crystal  case  functional  remark  result
α-Al2O3(0001) (hydroxylated, bridging OH: 15.3 nm⁻²)  band of the bend of OH bonded to two Al and Hf (mixed with the symmetric Hf-O stretch of O bonded to two Al and Hf; the 2nd highest in wavenumber of 3 such; 2 modes per cell) at the reacting site after the step O-H* + O-HfCl3* → (O)2HfCl2* + HCl (earlier: HfCl4 binds at O-H and loses Cl as HCl), lateral cell size 1.4 nm²  GGA-PBEsol  not checked against measurements; the product may have lower forms  integrated IR absorption intensity per cell, polarised along the surface normal 9.9 km/mol
N3≡Ga• dangling bond near the SiO2/GaN polar-face interfaces  0.7 Å inside GaN from interface 1, SiO2/GaN on the (0001) Ga face  HSE06  one site in one model; this method missed its lab check  69Ga isotropic hyperfine interaction at the main spin-bearing atom, charge state 0 3465.2 MHz
solution-phase reaction HF + Si(NH2)(OSiH3)2(NHSiH3) → SiH3(NH2) + SiF(NH2)(OSiH3)2 (solvent: water)  undissociated solutes at 1 mol L⁻¹ in pure water, no explicit solvent molecules  ωB97M-V/SMD//B3LYP-D4  checked against only a few measurements; the continuum hydrates HF too weakly  reaction free energy at 25 °C -71.6 kJ/mol; electronic energy change of the reaction -61.8 kJ/mol
clean Ru(0001)  surface Ru atom (bonded to 9 Ru, and to Cl of the adsorbate; level with the adsorbate-free surface's top heavy atom; one of 9 alike) beside the adsorbed product of the step MoCl3* → MoCl2* + Cl* (earlier: MoCl5 dissociates at its bond to Cl, then the fragment gives Cl to the face), 0.99 nm⁻² coverage  r2SCAN+rVV10  the product may have lower forms  minimum Ru–Ru bond length 2.56 Å; largest bond length d(Ru–Ru) 2.74 Å; surface–adsorbate Ru–Cl bond length 2.45 Å